{"compound": "AuF12Sb2Xe2", "space_group": "P-1", "system": "Sb-121 Moessbauer spectrometry", "method": "r2SCAN+rVV10", "chemical isomer shift of antimony with respect to InSb [mm/s]": 9.68, "Mössbauer quadrupole coupling of antimony [mm/s]": -3.98, "electric field gradient Vzz at Sb [×10²¹ V/m²]": 9.08, "asymmetry parameter of the electric field gradient at Sb": 0.10}
{"compound": "Fe2Pt9W", "space_group": "P4/mmm", "method": "DFT (r2SCAN)", "W 5d orbital occupancy per atom": 4.8, "tungsten 5d band centre (filled states only, Fermi level at zero) [eV]": -4.19, "Fe 3d orbital occupancy per atom": 6.4, "iron 3d band centre (filled states only, Fermi level at zero) [eV]": -4.18, "Pt 5d orbital occupancy per atom": 9.0, "platinum 5d band centre (filled states only, Fermi level at zero) [eV]": -3.94}
{"compound": "Al2HfNb2", "space_group": "P4/mbm", "method": "DFT (r2SCAN)", "average Bader charge of Hf [e]": 1.03, "average Bader charge of Nb [e]": -0.01}
{"compound": "Cl3Pm2", "space_group": "C2/m", "method": "r2SCAN+rVV10", "average volume per atom [Å^3/atom]": 27.8}
{"compound": "Sr3Pt2O6", "space_group": "C2/c", "method": "r2SCAN shifted to the HSE06 gap", "refractive index (589 nm, 36° from c)": 2.13, "refractive index along the b axis at 589 nm": 2.17, "principal refractive index at 589 nm (35° from a)": 2.32}
{"compound": "Cs2F4NpO2", "space_group": "C2/m", "method": "r2SCAN+U", "O quadrupolar coupling magnitude [MHz]": 1.97, "O NQR frequency ν_NQR (highest line) [MHz]": 0.591, "electric field gradient Vzz at F [×10²¹ V/m²]": 3.96, "asymmetry parameter of the electric field gradient at F": 0.99}
{"compound": "Li4O6SbSc", "space_group": "C2", "method": "DFT (r2SCAN)", "Sc 3d orbital occupancy per atom": 1.2, "occupied Sc 3d band centre relative to the VBM [eV]": -2.25, "Sb 5s orbital occupancy per atom": 0.7, "occupied Sb 5s band centre relative to the VBM [eV]": -7.03, "Sb 5p orbital occupancy per atom": 1.1, "occupied Sb 5p band centre relative to the VBM [eV]": -3.98}
{"compound": "vanadium(IV) oxide (VO2)", "space_group": "C2/c", "method": "r2SCAN+U shifted to the HSE06 gap", "zero-frequency electronic refractive index": 2.31, "high-frequency dielectric constant ε∞": 5.35, "n at 589 nm": 2.61, "long-wavelength refractive-index anisotropy": 0.180, "birefringence (λ = 589 nm)": 0.289, "energy at which direct absorption first reaches 1 per micrometre [eV]": 2.25, "observed": "VO2 (P21/c): refractive index 2.76 (at 3400 nm), electronic permittivity 9.7"}